r²SCAN run on Al3 Nb2 Ru6 Ti1 (Immm) finished: volume = 14.3 Å³/atom
WC run on Sn2GeSi3C2 (Pmm2) (remark: doubtful: it includes the strain energy of another functional's geometry) finished: energy of mixing from Ge3Si3C2 and Sn3Si3C2 in the Pmm2 structure = 56.77 meV/atom
GGA-PBEsol run on monoclinic WO3 (P21/c), La substituting for W (site 2 of 2), 1 in 8 finished: net spin moment of the cell = 1 μB, largest spin moment on one atom = 0.740 μB
r²SCAN run on Cd1 Pb3 Te4 (Cmmm), silver replacing lead (site 2 of 2), 1/12 substitution finished: substitution energy = 1.41 eV